- bare Cu(111) surface, ordered monolayer of the thiol C12H10S (R-SH → RS* + ½ H2, R = biphenyl-4-yl), surface density 4.55 molecules per nm², 2 in each cell: rev-vdW-DF2 (remark: this kind of calculation missed its lab check; without the metal adatoms that real thiolates bind) monolayer thickness (top atom of the uncoated surface to top atom of the molecules, excluding H) 10.2 Å
- bare Ag(111) surface, ordered monolayer of the thiol C4H10S (R-SH → RS* + ½ H2, R = butyl), surface density 3.97 molecules per nm², 2 in each cell: rev-vdW-DF2 (remark: this kind of calculation missed its lab check; without the metal adatoms that real thiolates bind) monolayer thickness (top atom of the uncoated surface to top atom of the molecules, excluding H) 5.8 Å